Computed values

r2SCAN with HSE06 band edges run on Ag2 Ge1 Hg1 S4 [Pc], Ag-site vacancy (VAg), site 2a at 0.23 0.32 0.75, in the growth that favours it most (remark: further charges may be stable) finished: defect formation energy at the valence band maximum (q = +1) = 0.86 eV, defect formation energy at the valence band maximum (q = -1) = 1.10 eV
HSE06 run on Cu2 Mg1 S2 Se2 Si1 [Fmm2], Cu-site vacancy (VCu) finished: transition level ε(0/-) measured from the VBM = 0.14 eV, transition level ε(0/-) measured down from the CBM = 2.27 eV
r²SCAN run on Ba3 Cr2 S6 [R-3c], (11-20) surface, terminated by 2 Ba, with 2 S beneath finished: local moment on the chromium atoms nearest the surface = 2.75 Bohr magnetons
r2SCAN with HSE06 band edges run on O1 S1 Zn2 [I-42d], antisite Zn on the S sublattice (ZnS), in the growth that favours it most finished: formation energy for E_F in the middle of the band gap = 1.30 eV
r²SCAN run on Mn7Pd9 [I4/mmm], dilute Sn solute (remark: it replaces Mn; with a chemical potential of -0.88 eV for the replaced atom) finished: heat of solution ΔH_sol from the pure element = -1.16 eV
HSE06 run on Ca2InNbO6 [P21/c], (10-1) surface, ending in O over O, O and Ca, from the bulk band edges finished: electron affinity = 2.34 eV
r²SCAN run on rhombohedral Cr2S3 finished: energy above the hull (EAH) = 0.0 meV per atom, E_coh = 4.21 eV per atom, density = 3.86 g/cm³; vs measured: density = 3.77 g/cm³ (rhombohedral); Cr2S3 (phase not stated): cohesive energy = 4.05 eV per atom (heats of formation)
r2SCAN+rVV10 run on LiCe2Br6 [C2/m] finished: μ_0M = 0.13 T
r²SCAN run on ordered NiGe0.75Si0.25 [P21/m], neutral Ni-site vacancy (VNi), site 2e at 0.99 0.25 0.6, Ni-rich finished: defect formation enthalpy ΔH_f = 1.35 eV
r²SCAN run on Pd2Si [P4/nmm], (100) surface, ending in Pd2Si over Pd2Si finished: surface energy σ = 1.37 J/m^2
r²SCAN run on Cu2 Mo1 O4 [Fddd], (001) surface, Cu-terminated, with 2 O beneath finished: surface energy σ = 0.21 J/m^2
HSE06 run on Bi1 O6 Sb1 Ti1 [P-31c], (0001) surface, terminated by half a layer of Bi, with 3 O beneath, from the bulk band edges finished: ionisation energy = 5.65 eV